Calculated properties

With r2SCAN meta-GGA, we obtain for TaN (P-6m2) (WC-type structure, in biaxial tension in (11-20), equal strains in the plane, free along its normal) a Ta-N bond length (most elongated bond) under a biaxial strain of 0% of 2.226 Å, a Ta-N bond length (most elongated bond) under a biaxial strain of 0.8% of 2.242 Å, a Ta-N bond length (most elongated bond) under a biaxial strain of 2% of 2.270 Å, a Ta-N bond length (most elongated bond) under a biaxial strain of 4% of 2.321 Å, a Ta-N bond length (most elongated bond) under a biaxial strain of 6% of 2.378 Å and a Ta-N bond length (most elongated bond) under a biaxial strain of 8% of 2.449 Å.